First-principles data

Calculations on the reaction [Cl]* + Ru(EtCp)2 → EtCp* + [Cl]Ru(EtCp) (Ru(EtCp)2 = bis(ethylcyclopentadienyl)ruthenium) at a full inhibitor layer of trichloro(propyl)silane (bound by Si(nPr)Cl3 → SiC3H7Cl2* + Cl*; 1.7 per nm²), less one molecule per cell, on bare TiN(100) slab (1.78 nm² surface unit cell) with r²SCAN+rVV10 (remark: not checked against measurements) yield a reaction energy to the fully separated products, referenced to the separated reactants of 2.98 eV.
Calculations on the dissociation of Mo(C₂H₄)(CO)⁺ into Mo(CO)⁺ and C₂H₄ in the gas phase with ωB97M-V//ωB97X-D3(BJ) (remark: not checked against measurements; a ground state's spin is unsure) yield a reaction energy for dissociation at 0 K of 1.39 eV.